{"formula": "Al₃Hf", "sg": "No. 139", "case": "free-standing 0.47 nm diameter [100] nanowire, D0_22 lattice, repeat unit Al₃Hf of 4 atoms, in a rival spin state (site moments ≤ 0.27 μB, total 0.4 μB)", "xc": "RPBE on rescaled r2SCAN geometries", "remark": "functionals differ widely on its moments", "E − E(nonmagnetic) per 4-atom cell [eV]": -0.024}